Calculated properties

Task: estimate the PBEsol result for a (010)-oriented V2CuGa surface (P21/m) (7.8 Å slab).
Answer: electronic density of states near the Fermi level (within about 0.2 eV) 0.769 states/eV per atom

Q: What does PBEsol give for a (100) thin film of La2Pd2Ge (~11 Å thick, indexed on the ordered crystal's axes)?
A: The electronic density of states near the Fermi level (within about 0.2 eV) is 0.545 states/eV per atom.

Task: estimate the v2-sregTM result for a (100)-oriented Zr2Co2Sn surface (Cmmm) (7.8 Å slab).
Answer: electronic density of states near the Fermi level (within about 0.2 eV) 0.771 states/eV per atom

Q: What does PBEsol give for a (11-20)-oriented Ru3Co2Ni surface (P3m1) (5.3 Å slab)?
A: The electronic density of states near the Fermi level (within about 0.2 eV) is 1.355 states/eV per atom, the spin polarization around the Fermi energy is -30.00 % and the maximum local spin moment is 1.906 μ_B.